{"compound": "BN (boron nitride)", "space_group": "No. 186", "system": "wurtzite, (10-10)[-12-10] shear, all other stress components relaxed", "method": "r²SCAN", "min. B-N distance at max. stress (neighbors defined at zero strain) [Å]": 1.48, "largest separation of initially neighbouring boron and nitrogen atoms at the highest stress reached [Å]": 1.75}